Q: What does r²SCAN on r²SCAN+rVV10 geometries give for a surface Zr atom (bonded to 6 O, and to O of the adsorbate; 1.3 Å below the adsorbate-free surface's top heavy atom) beside reacted SOCl2 (split into OS (on O and Zr), HCl (with H from the slab, on Zr) and Cl (on Zr)) on hydroxylated m-ZrO$_2$($\bar{1}$11) at a bridging OH coverage of 4.5 nm⁻² (surface coverage 0.75 nm⁻²) (remark: other products may be lower)?
A: The Zr Bader charge (ground state) is 2.66 e and the Bader charge on Zr in the core-hole state, including the charge of the hole is 2.71 e.